First-principles data

r2SCAN on HSE06 geometries gives a Ni dopant on a Si site in 4H-SiC (4H polytype, charge +1, spin 1/2, on the hexagonal site of Si, about Cs symmetry, nucleus: C with 3 Si at 1.90 to 1.91 Å and 1 Ni at 1.93 Å, 1.93 Å from the atom with the most spin) (remark: in a test radical the isotropic part was over 25% off the all-electron value) a carbon-13 contact hyperfine coupling of 0.73 MHz and a ¹³C anisotropic hyperfine parameter b (A∥ = a + 2b) of -3.27 MHz.